Simulation summary

low cristobalite (SiO2) by non-SCC DFTB (tight binding) => energy relative to the C2/c phase -5.04 meV atom⁻¹